r2SCAN+SOC run on Bi(HSeO3)(SeO3) (Cc, monoclinic), n-type carriers finished: Seebeck coefficient at 600 K (doping 1e+18 per cm³) = -684 μV/K, Seebeck coefficient at 600 K (doping 1e+19 per cm³) = -485 μV/K, Seebeck coefficient at 600 K (doping 1e+20 per cm³) = -287 μV/K, Seebeck coefficient at 600 K (doping 1e+21 per cm³) = -93 μV/K
r2SCAN+SOC run on tetragonal SrTiO3 (I4/mcm, tetragonal), n-type carriers finished: Seebeck coefficient at 600 K (doping 1e+18 per cm³) = -712 μV/K, Seebeck coefficient at 600 K (doping 1e+19 per cm³) = -514 μV/K, Seebeck coefficient at 600 K (doping 1e+20 per cm³) = -318 μV/K, Seebeck coefficient at 600 K (doping 1e+21 per cm³) = -139 μV/K
r2SCAN+SOC run on Cd2ZnTe3 (Cc, monoclinic), p-type conduction finished: Seebeck coefficient at 600 K (doping 1e+18 per cm³) = 561 μV/K, Seebeck coefficient at 600 K (doping 1e+19 per cm³) = 364 μV/K, Seebeck coefficient at 600 K (doping 1e+20 per cm³) = 180 μV/K, Seebeck coefficient at 600 K (doping 1e+21 per cm³) = 60 μV/K
r2SCAN+SOC run on CdZnGe2P4 (I-4, tetragonal), n-type carriers finished: Seebeck coefficient at 600 K (doping 1e+18 per cm³) = -514 μV/K, Seebeck coefficient at 600 K (doping 1e+19 per cm³) = -321 μV/K, Seebeck coefficient at 600 K (doping 1e+20 per cm³) = -165 μV/K, Seebeck coefficient at 600 K (doping 1e+21 per cm³) = -96 μV/K
r2SCAN+SOC run on Sr2MgSbAs (Cmc21, orthorhombic), n-type carriers finished: Seebeck coefficient at 600 K (doping 1e+18 per cm³) = -509 μV/K, Seebeck coefficient at 600 K (doping 1e+19 per cm³) = -314 μV/K, Seebeck coefficient at 600 K (doping 1e+20 per cm³) = -147 μV/K, Seebeck coefficient at 600 K (doping 1e+21 per cm³) = -65 μV/K
r2SCAN+SOC run on MgAl2Te3Se (P1, triclinic), p-type conduction finished: Seebeck coefficient at 600 K (doping 1e+18 per cm³) = 678 μV/K, Seebeck coefficient at 600 K (doping 1e+19 per cm³) = 480 μV/K, Seebeck coefficient at 600 K (doping 1e+20 per cm³) = 292 μV/K, Seebeck coefficient at 600 K (doping 1e+21 per cm³) = 132 μV/K
r2SCAN+SOC run on Ag3BiCd2O6 (C2/m, monoclinic), p-type conduction (remark: The undoped crystal's own electrons and holes change the coefficient by 10 μV/K or more up to 10²¹ per cm³ at 300 K, up to 10²¹ at 600 K and up to 10²¹ at 900 K, and the second set's often at heavier doping and lower temperature too. Those values, of which some even have their sign reversed, hang on the overlap, and on giving electrons and holes the same relaxation time. r2SCAN can close a real gap. HSE06 gives these bands a gap of 0.76 eV) finished: Seebeck coefficient at 600 K (doping 1e+18 per cm³) = -3 μV/K, Seebeck coefficient at 600 K (doping 1e+19 per cm³) = 2 μV/K, Seebeck coefficient at 600 K (doping 1e+20 per cm³) = 47 μV/K, Seebeck coefficient at 600 K (doping 1e+21 per cm³) = 153 μV/K
r2SCAN+SOC run on SrZrTeO6 (P-31c, trigonal), p-type conduction finished: Seebeck coefficient at 600 K (doping 1e+18 per cm³) = 803 μV/K, Seebeck coefficient at 600 K (doping 1e+19 per cm³) = 604 μV/K, Seebeck coefficient at 600 K (doping 1e+20 per cm³) = 406 μV/K, Seebeck coefficient at 600 K (doping 1e+21 per cm³) = 212 μV/K
HSE06+SOC run on AgInTe2 (Pna21), electrons finished: Seebeck coefficient at 600 K (doping 1e+18 per cm³) = -280 μV/K, Seebeck coefficient at 600 K (doping 1e+19 per cm³) = -117 μV/K
r2SCAN+SOC run on CaYCuS3 (Cmcm), electrons finished: Seebeck coefficient at 600 K (doping 1e+18 per cm³) = -568 μV/K, Seebeck coefficient at 600 K (doping 1e+19 per cm³) = -370 μV/K, Seebeck coefficient at 600 K (doping 1e+20 per cm³) = -182 μV/K, Seebeck coefficient at 600 K (doping 1e+21 per cm³) = -53 μV/K
r2SCAN+SOC run on Sr3Si2P4 (C2/c, monoclinic), p-type conduction (remark: The undoped crystal's own electrons and holes change the coefficient by 10 μV/K or more up to 10¹⁸ per cm³ at 900 K, and the second set's often at heavier doping and lower temperature too. Those values hang on the gap, and on giving electrons and holes the same relaxation time. r2SCAN usually makes a gap too narrow. HSE06 gives these bands a gap of 1.56 eV) finished: Seebeck coefficient at 600 K (doping 1e+18 per cm³) = 680 μV/K, Seebeck coefficient at 600 K (doping 1e+19 per cm³) = 482 μV/K, Seebeck coefficient at 600 K (doping 1e+20 per cm³) = 285 μV/K, Seebeck coefficient at 600 K (doping 1e+21 per cm³) = 101 μV/K
HSE06+SOC run on C11H16N2O6Zn (P1), electrons (remark: The electrons are so heavy that they may hop rather than move in bands, which the calculation assumes) finished: Seebeck coefficient at 600 K (doping 1e+18 per cm³) = -752 μV/K, Seebeck coefficient at 600 K (doping 1e+19 per cm³) = -553 μV/K, Seebeck coefficient at 600 K (doping 1e+20 per cm³) = -354 μV/K, Seebeck coefficient at 600 K (doping 1e+21 per cm³) = -145 μV/K
HSE06+SOC run on TiSn3O8 (Immm), electrons finished: Seebeck coefficient at 600 K (doping 1e+18 per cm³) = -637 μV/K, Seebeck coefficient at 600 K (doping 1e+19 per cm³) = -440 μV/K, Seebeck coefficient at 600 K (doping 1e+20 per cm³) = -250 μV/K, Seebeck coefficient at 600 K (doping 1e+21 per cm³) = -99 μV/K
r2SCAN+SOC run on Mg2SnF6 (P-31m, trigonal), n-type carriers finished: Seebeck coefficient at 600 K (doping 1e+18 per cm³) = -678 μV/K, Seebeck coefficient at 600 K (doping 1e+19 per cm³) = -480 μV/K, Seebeck coefficient at 600 K (doping 1e+20 per cm³) = -291 μV/K, Seebeck coefficient at 600 K (doping 1e+21 per cm³) = -128 μV/K
r2SCAN+SOC run on CuAu-I-type Ga2SbAs, p-type conduction (remark: The undoped crystal's own electrons and holes change the coefficient by 10 μV/K or more up to 10¹⁹ per cm³ at 600 K and up to 10¹⁹ at 900 K, and the second set's often at heavier doping and lower temperature too. Those values, of which some even have their sign reversed, hang on the gap, and on giving electrons and holes the same relaxation time. r2SCAN usually makes a gap too narrow. HSE06 gives these bands a gap of 0.47 eV) finished: Seebeck coefficient at 600 K (doping 1e+18 per cm³) = -29 μV/K, Seebeck coefficient at 600 K (doping 1e+19 per cm³) = 268 μV/K, Seebeck coefficient at 600 K (doping 1e+20 per cm³) = 144 μV/K
r2SCAN+SOC run on Ga4BiAs3 (Amm2), electrons (remark: The undoped crystal's own electrons and holes change the coefficient by 10 μV/K or more up to 10¹⁹ per cm³ at 300 K, up to 10¹⁹ at 600 K and up to 10²⁰ at 900 K, and the second set's often at heavier doping and lower temperature too. Those values hang on the overlap, and on giving electrons and holes the same relaxation time. r2SCAN can close a real gap. HSE06 gives these bands a gap of 0.04 eV) finished: Seebeck coefficient at 600 K (doping 1e+18 per cm³) = -23 μV/K, Seebeck coefficient at 600 K (doping 1e+19 per cm³) = -52 μV/K, Seebeck coefficient at 600 K (doping 1e+20 per cm³) = -120 μV/K